Simulation summary

According to DFT (LDA), tetragonal GaAl3N2Sb2 (space group P-4m2, tetragonal) has a N(E) within ~0.2 eV of E_F of 0.218 states/eV per atom.
According to DFT (LDA), B2 NiMn (uniaxial strain ∥ [111]: +4.5%, transverse dimensions constant) has a N(E) within ~0.2 eV of E_F of 0.735 states/eV per atom, a Fermi velocity averaged over the Fermi surface of 3.433 10⁵ m/s, a spin polarization around the Fermi energy of -63.94 %, a maximum local spin moment of 3.637 Bohr magnetons, a strain-induced change in total energy of 22.69 meV/atom and a uniaxial stress (tension positive) of 13.21 GPa.